Simulation summary

Calculations on the (101) facet of (NH4)3KSn4F12 (P1, triclinic) with DFT-r2SCAN yield a surface energy of 0.1 J/m².
Calculations on a neutral O-site vacancy in TaO(AsO4) (Cmc2_1, orthorhombic) with r2SCAN with the RPA's correction yield an energy of a vacancy of O with the RPA's correction of 2.45 eV.
Calculations on FeTiTaO6 (Fdd2, orthorhombic) with r2SCAN+U yield a volume of 12 Å³ per atom.
With DFT-r2SCAN, we obtain for CaYZrSb3 (Imm2, orthorhombic) a shear modulus of 37 GPa and a Young's modulus of 92 GPa.
With DFT-PBEsol, we obtain for Ca2Ir2Sn (C2/c) a net magnetic moment of 0.0 μB per atom.
Calculations on Zn24Se6S17 (Pm) with r2SCANh yield a formation energy of -0.9 eV per atom.
Calculations on Hf2TeO7 (P21/c) with DFT-r2SCAN yield a shear modulus of 69 GPa and a Young's modulus of 177 GPa.
With r2SCANh, we obtain for Cs6W2O9 (Fm-3m, cubic) a net magnetic moment of 0.0 μB per atom.
Calculations on Cu2Bi3I2 (R-3m, rhombohedral) with vdW-DF-cx yield a density of 7.79 g/cm³, an energy above competing phases of 264 meV/atom and a states at Fermi level of 0.60 per eV per atom.
Calculations on the (211) facet of BeGeSb2 (I-42d, tetragonal) with r2SCAN+rVV10 yield a surface energy of 0.9 J/m².
Calculations on ScSnS2Br (Pnma) with r2SCAN+rVV10 yield a net magnetic moment of 0.0 μB per atom.
With DFT-r2SCAN, we obtain for NaVN2 (R3, rhombohedral) a shear modulus of 32 GPa and a Young's modulus of 79 GPa.